Calculations on InGe₂ (I4/mmm, #139) with vdW-DF3-opt1 yield a mean density of states in a window of roughly ±0.2 eV centred on E_F of 0.447 states/eV per atom and an average electron speed at the Fermi level of 11.06 10⁵ m/s. In the lab, La3NbO7 (phase not stated) shows a band gap of 3.9 eV (powder). Calculations on weberite-type La₃NbO₇ (Pnma, #62) with HSEsol yield a theoretical energy gap of 4.5 eV. Calculations on AgCu8 (P-31m) (+1% uniaxial strain along [1-100]) with TM (remark: doubtful: the k-mesh, or the interpolation on it, may be too coarse) yield a mean density of states in a window of roughly ±0.2 eV centred on E_F of 0.272 states/eV per atom. With HSE06, we obtain for Rh2Ga2Sn (P-3m1) a mean density of states in a window of roughly ±0.2 eV centred on E_F of 0.346 states/eV per atom, a Hill-averaged shear modulus G_H of 47.73 GPa, an aggregate Young's modulus Y (VRH) of 129.5 GPa, a stiffness matrix element C11 of 225.7 GPa, a stiffness matrix element C12 of 98.73 GPa and a stiffness matrix element C13 of 111.8 GPa.